Computed values

With TASK, we obtain for C on As's site with added H near the interface of Al2O3 on As-terminated In0.5Ga0.5As(001) (3.8 Å into the In0.5Ga0.5As from interface 1, the upper As-terminated (001) face of In0.5Ga0.5As against Al2O3) (remark: one site in one model; one charge is only metastable; the same calculation in HSE06 missed its lab check) an ε(0/-1) − E_VBM, In0.5Ga0.5As of 1.07 eV and an ε(0/-2) − E_VBM, In0.5Ga0.5As of 0.94 eV.